DFT results

We ran PBEsol on Fe2PtPd in P4/mmm (+0.8% biaxial strain in the (001) plane) and found that its wavenumber of the lowest-lying optical phonon at the Brillouin zone centre (negative if imaginary) is 112.6 cm^-1.
We ran HSE06+D3(BJ) on cinnabar (HgS) in P3221 and found that its wavenumber of the lowest-lying optical phonon at the Brillouin zone centre (negative if imaginary) is 33.02 cm^-1.